{"compound": "non-crystalline SiO₂ carrying 4.1 OH per nm² of surface", "system": "Hf atom (in a molecule with no bond to the surface; bonded to 2 Cl and 10 C) of intact adsorbed HfCp2Cl2, adsorbed at a surface density of 0.69 × 10¹⁴ per cm²", "method": "PBEsol ΔSCF on r²SCAN+rVV10 geometries", "remark": "its lab check passed, but had no case like this; one small patch, and a learned potential made the glass; the surface is metastable, as it has a lower form; its calibration, in a metal, may not carry over; less sure for a transition metal in a compound", "Hf 4f7/2 BE (vs. E_vac of the adsorbate-free surface, one-point calibration to experiment) [eV]": 21.67}
{"compound": "aminated monoclinic HfO2(001), with 3.8 bridging NH2 and 3.8 bridging OH per nm²", "system": "surface Hf atom (bonded to 5 O and N, and to O of the adsorbate; 1.2 Å below the adsorbate-free surface's top heavy atom; one of 2 alike) beside reacted acetylacetone (enol) (split into C5H7O2 (on Hf) and H (on N)), coverage 0.95 per nm²", "method": "PBEsol ΔSCF on r²SCAN+rVV10 geometries", "remark": "its lab check passed, but had no case like this; the surface is metastable, as it has a lower form; its calibration, in a metal, may not carry over; other products may be lower; less sure for a transition metal in a compound", "Hf 4f7/2 BE (vs. E_vac of the adsorbate-free surface, one-point calibration to experiment) [eV]": 20.32}
{"compound": "non-crystalline Si₃N₄ functionalized with NH₂ at 4.3 groups/nm² and NH at 4.3 groups/nm²", "system": "Hf atom (bonded to 4 Cl, and to 2 N of the surface) of intact adsorbed HfCl4, adsorbed at a surface density of 0.86 × 10¹⁴ per cm²", "method": "HSE06 ΔSCF on r²SCAN+rVV10 geometries", "remark": "its lab check passed, but had no case like this; one small patch, and a learned potential made the glass; the surface is metastable, as it has a lower form; its calibration, in a metal, may not carry over; less sure, as electrons probably drifted into a level that the hole pulls down; less sure for a transition metal in a compound", "Hf 4f7/2 BE (vs. E_vac of the adsorbate-free surface, one-point calibration to experiment) [eV]": 21.22}